Formula	Space group	Case	Method	Remark	Electron mobility (μ$_{e}$) in the PD [cm²/(V s)]	Photodiode hole mobility μ$_{h}$ [cm²/(V s)]
UMgPb$_{2}$O$_{6}$	P2$_{1}$/c, monoclinic	-	AMSET (on r2SCAN's bands)	-	0.4	12.1
AlHg$_{2}$CuS$_{4}$	I-4, tetragonal	wavelength: 940, thickness: 600, diameter: 5, bias: 1.2, gap: HSE06, bands: hse06, shift: -0.11	AMSET (on HSE06's bands)	with an input set by hand	176.0	11.4
Nb3Cl7	Cmce	-	AMSET (on r2SCAN's bands)	-	1.0	0.8
GaScO$_{3}$	P6$_{3}$cm, hexagonal	-	AMSET (on r2SCAN's bands)	-	153.7	12.4
HfBa$_{2}$O$_{4}$	I4/mmm, tetragonal	-	AMSET (on r2SCAN's bands)	-	38.7	5.2
SbAsS3	Pnma	-	AMSET (on r2SCAN's bands)	-	49.8	11.8
AuAsS	Pca2$_{1}$, orthorhombic	wavelength: 630, thickness: 600, diameter: 10, bias: 0.5, gap: HSE06, bands: semilocal, shift: 0.85	AMSET (on r2SCAN's bands)	with an input set by hand	292.5	106.6
Ba3Sc2O5I2	I4/mmm	-	AMSET (on r2SCAN's bands)	-	17.7	10.4